| compound | system | functional | remark | electronic energy of the reactant complex relative to the separated reactants [kJ/mol] | electronic energy of the first transition state relative to the separated reactants (Ga-O forms) [kJ/mol] | electronic energy of the intermediate relative to the separated reactants (with the bond whole and a new group other than water on the metal) [kJ/mol] | electronic energy of the product complex relative to the separated reactants [kJ/mol] |
|---|---|---|---|---|---|---|---|
| cleavage of the Ga–N bond by H2SO4 in water for the Ga(OH)2(H2O)-NHGa(OH)2(H2O) cluster model of GaN | 3 further explicit waters, etchant at 1 mol/L, its parts already together, a path on which the metal first binds the new group | ωB97M-V/SMD//B3LYP-D4 | this method missed its lab check; includes the metal's uptake of water; the metal may hold too few waters; forms with a further bridge, which can be much lower, were left out | -147.2 | -125.4 | -169.1 | -175.6 |